Computed values

According to r²SCAN+rVV10, a gain peak (mostly the symmetric C-H stretch of CH3 bonded to Si) in the infrared difference spectrum (after less before, reacting groups only, field normal to the surface, 20 cm-1 line width) of the step O-H* + SiMe3(NMe2) → O-SiMe3* + HNMe2 on α-quartz SiO₂(101̄0) with 7.6 vicinal silanols per nm² (1.3 nm² per periodic cell) (remark: not checked against measurements; the product may have lower forms) has a gain in integrated IR intensity per cell, taken as that of one line of matching height of 8.1 km/mol.